DFT results

Within ωB97M-V//ωB97X-D3(BJ), the gas-phase dissociation BMe2(acac)⁺ → BMe(acac)⁺ + CH3 (acac: acetylacetonato) (remark: not checked against measurements) is found to have a reaction energy for dissociation at 0 K of 0.05 eV.

the gas-phase dissociation CrO2(OH)(OiPr)⁺ → CrO2(OiPr)⁺ (rearranged) + OH was studied in ωB97M-V//ωB97X-D3(BJ) (remark: not checked against measurements; the double hybrid and the other functionals disagree; the ion is at best metastable), where its reaction energy for dissociation at 0 K equals 1.56 eV.

Within ωB97M-V//ωB97X-D3(BJ), the gas-phase dissociation Ru(NH2)(hfac)(CO)2⁺ → Ru(hfac)(CO)2 + NH2⁺ (hfac: hexafluoroacetylacetonato) (remark: not checked against measurements) is found to have a reaction energy for dissociation at 0 K of 5.30 eV.

Within ωB97M-V//ωB97X-D3(BJ), the gas-phase dissociation Co(CO)(NO)(PMe3)⁻ → Co(NO)(PMe3)⁻ + CO (remark: not checked against measurements; far from the other functionals; spin-contaminated; a structure keeps a stray imaginary mode) is found to have a reaction energy for dissociation at 0 K of 1.77 eV.

the gas-phase dissociation MgCp(vinyl)⁻ → Mg(vinyl)⁻ + Cp was studied in ωB97M-V//ωB97X-D3(BJ) (remark: not checked against measurements; the ion is at best metastable), where its reaction energy for dissociation at 0 K equals 2.53 eV.

Within ωB97M-V//ωB97X-D3(BJ), the gas-phase dissociation Hf(NMe2)3(O2CH)⁺ → Hf(NMe2)3 + O2CH⁺ (rearranged) (remark: not checked against measurements) is found to have a reaction energy for dissociation at 0 K of 6.53 eV.

Within ωB97M-V//ωB97X-D3(BJ), the gas-phase dissociation SiCpF2⁻ → SiCpF + F⁻ (remark: not checked against measurements) is found to have a reaction energy for dissociation at 0 K of 3.16 eV.

the gas-phase dissociation BMe2(NiPr2)⁺ → BMe(NiPr2)⁺ + CH3 was studied in ωB97M-V//ωB97X-D3(BJ) (remark: not checked against measurements), where its reaction energy for dissociation at 0 K equals 1.49 eV.

the gas-phase dissociation MnEt(CO)4⁻ (rearranged) → Mn(CO)4 + C2H5⁻ was studied in ωB97M-V//ωB97X-D3(BJ) (remark: not checked against measurements; the double hybrid and the other functionals disagree; far from the other functionals; a ground state's spin is unsure), where its reaction energy for dissociation at 0 K equals 4.20 eV.

Within ωB97M-V//ωB97X-D3(BJ), the gas-phase dissociation SeH(NEt2)⁻ (in loosely held pieces) → SeH⁻ + NEt2 (remark: not checked against measurements) is found to have a reaction energy for dissociation at 0 K of 0.40 eV.

Within ωB97M-V//ωB97X-D3(BJ), the gas-phase dissociation CoCp(C2Me2)(CO)⁺ → CoCp(C2Me2) + CO⁺ (C2Me2: 2-butyne) (remark: not checked against measurements; the double hybrid and the other functionals disagree; a ground state's spin is unsure) is found to have a reaction energy for dissociation at 0 K of 8.58 eV.

the gas-phase dissociation Hf(OMe)4(py)⁻ → Hf(OMe)4⁻ + pyridine (py: pyridine) was studied in ωB97M-V//ωB97X-D3(BJ) (remark: not checked against measurements), where its reaction energy for dissociation at 0 K equals 1.94 eV.

Within ωB97M-V//ωB97X-D3(BJ), the gas-phase dissociation BMe2(tBu)⁺ → BMe(tBu) + CH3⁺ (remark: not checked against measurements) is found to have a reaction energy for dissociation at 0 K of 5.52 eV.

Within ωB97M-V//ωB97X-D3(BJ), the gas-phase dissociation YPhCl2⁺ (rearranged) → YCl2 + Ph⁺ (remark: not checked against measurements) is found to have a reaction energy for dissociation at 0 K of 3.82 eV.